Calculated properties

trigonal CoNiPCl [P3m1, no. 156] by PBE => calculated band gap 0.00 eV
ZnCl2, atomically thin sheet, under an in-plane biaxial strain of +2% by revPBE => calculated band gap 4.46 eV